{"compound": "gas-phase reaction SbMe2(nPr) → SbMe2 + nPr", "method": "PBE0-D3(BJ)", "bond dissociation energy at 298 K (as an enthalpy) [kJ/mol]": 229.0, "ΔrS(298 K, 1 bar) [J/(mol K)]": 183}
{"compound": "a-InGaZnO4 cooled at a rate of 3 × 10¹² K/s", "system": "Zn atom (neighbours O at 1.87, 1.96 and 1.98 Å; nearest metal Ga at 2.78 Å; 1.92 Å from the defect) at an O vacancy (charge +1; the missing O was bonded to 2 In and 1 Zn; nearest metals Zn at 1.9 Å, In at 2.0 Å, In at 2.0 Å, Ga at 3.3 Å and Zn at 3.6 Å)", "method": "HSE06 on r2SCAN geometries", "remark": "a learned potential made the glass; this form is never the stable one in HSE06", "site-projected s spin magnetisation (PAW sphere) [electrons]": 0.016, "p component of the local spin magnetization in the PAW sphere [electrons]": 0.021, "on-site d spin population (PAW sphere) [electrons]": 0.010}
{"compound": "B4 ZnO", "system": "titanium incorporated on the zinc sublattice paired with a vacancy on the zinc sublattice, at the energy minimum of the migration path", "method": "GGA-PBEsol", "remark": "a rival form or path lies close; not checked against measurements", "V_rel (q = 0) [Å^3]": 2.4}
{"compound": "the gas-phase dissociative electron attachment e⁻ + InMe(NMe2)2 → In(NMe2)2 + CH3⁻", "method": "B2GP-PLYP-D3(BJ)//ωB97X-D3(BJ)", "remark": "not checked against measurements", "E_th (thermochemical, 0 K) [eV]": 2.64}
{"compound": "hydroxylated α-Al2O3(0001) with 15.3 × 10¹⁴ bridging OH cm⁻² and 5.8 × 10¹⁴ adsorbed HF cm⁻²", "system": "lateral cell area of 1.37 nm²", "method": "r2SCAN+rVV10", "remark": "a rebuilt layer, which a real surface needn't reach", "mean Bader charge before modification of surface Al bonded to 1 F of the added atoms [e]": 2.60, "Q_Bader (mean, after modification) of surface Al bonded to 1 added F [e]": 2.61, "average backbond length to O before the modification for surface Al bound to 1 of the added F (intact backbonds only) [angstrom]": 1.896, "mean bond distance from surface Al carrying 1 added F to its back-bonded O neighbors, intact bonds, after modification [angstrom]": 1.888}
{"compound": "a-InGaZnO (In:Ga:Zn = 1:3:6)", "system": "O atom (neighbours Ga at 1.92 Å (which has 5 O), Zn at 1.96 Å (4 O), Zn at 1.97 Å (5 O), Zn at 2.09 Å (5 O)), pristine structure from quench run 2, 1 eV line broadening, absolute energy scale set by the measured peak of ZnO", "method": "LAK with a full core hole on r2SCAN geometries", "remark": "such values missed their lab check; a learned potential made the glass", "oxygen K-edge XAS onset (0.25 Mb cross-section threshold) [eV]": 531.89, "intensity-weighted mean energy of the O K-edge absorption (528–548 eV) [eV]": 538.81, "position of the 1st of 3 absorption peaks at the O K edge [eV]": 536.5, "O K-edge absorption peak energy (2nd of 3 peaks) [eV]": 542.3, "hν at O K-edge XAS peak 3 of 3 [eV]": 546.5}
{"compound": "HfF4(100)", "system": "reaction Hf(C2H5)3* + F* → Hf vacancy + HfF(C2H5)3(g) at a top Hf atom (originally bonded to 6 F), 1.52 nm² cell", "method": "ωB97M-V//r2SCAN+rVV10", "remark": "not checked against measurements", "ΔE_des of the etch product [eV]": 3.10}
{"compound": "gaseous Cp⁺", "system": "triplet, cation of: cyclopentadienyl radical", "method": "ωB97X-D3(BJ)", "zero-point vibrational energy (ZPVE) [eV]": 2.217}